Q: What does DFT-PBE give for the (001) surface of HAlO2 [Pa-3] (4.8 Å film)?
A: The electron affinity χ is 2.42 eV.

Task: estimate the DFT (LDA) result for a neutral Se vacancy (site 1 of 5) in TeSe5 [P1] (30-atom cell) (remark: doubtful).
Answer: theoretical highest occupied to lowest unoccupied eigenvalue gap 0.000 eV

Q: What does DFT-r2SCAN give for a neutral Al vacancy in tetragonal Al1 In1 Se4 Zn1 [I-4] (35-atom host supercell)?
A: The mean outward NN displacement Δr around the defect is -0.089 Å and the largest host-atom relaxation distance is 0.098 Å.

Q: What does DFT-HSE06 give for a sheet of orthorhombic ordered W$_{0.5}$Mo$_{0.5}$Se$_{2}$ [Pmmn] (1L)?
A: The electron affinity χ is 3.53 eV.

Task: estimate the DFT-PBE result for SnSi2CGe2 [Imm2].
Answer: average DOS within approximately ±0.2 eV of the Fermi level 0.222 states/eV per atom

Task: estimate the DFT-r2SCAN result for Zn at the Al position in tetragonal ordered Al$_{0.5}$Ga$_{0.5}$As [P4/mmm] (1 of 8 replaced).
Answer: average DOS within approximately ±0.4 eV of the Fermi level 0.468 states/eV per atom

Task: estimate the LAK result for the neutral O self-interstitial in tetragonal lanthanum aluminum oxide (LaAlO$_{3}$) [I4/mcm] (supercell size: 40 atoms, reference: pure elements) (remark: doubtful: it includes the strain energy of another functional's geometry).
Answer: defect formation enthalpy ΔH$_{f}$ 2.79 eV

Q: What does DFT-PBEsol give for tetragonal ordered AlAs$_{0.5}$P$_{0.5}$ [P-4m2] (remark: doubtful)?
A: The relative permittivity ε$_{r}$ (electronic contribution, averaged over directions) is 8.909 and the long-wavelength refractive index n$_{∞}$ averaged over polarisation directions is 2.985.

Q: What does PET-MAD-S 1.6 (machine-learned potential) give for the (001) surface of ZrTiSi4 [P2/c] (6.4 Å film)?
A: The E$_{surf}$ is 1.96 J m-2.

Q: What does DFT-r2SCAN give for rhombohedral Al2 La1 O6 Y1 [R32]?
A: The theoretical largest E$_{g}$ near the Fermi energy is 5.114 eV and the theoretical highest occupied to lowest unoccupied eigenvalue gap is 5.114 eV.

Task: estimate the DFT-PBE result for the (1 1 0) surface plane of zinc-blende TlBi (5.0 Å thick).
Answer: avg. NN distance r$_{NN}$ 2.998 Å, film thickness measured between the outermost atomic centers 3.170 Å and minimum atomic pair distance r$_{min}$ 2.998 Å

Task: estimate the DFT-PBE result for monoclinic Ba1 O12 Sr3 Zr4 [Pm].
Answer: average volume per atom 14.4 A^3/atom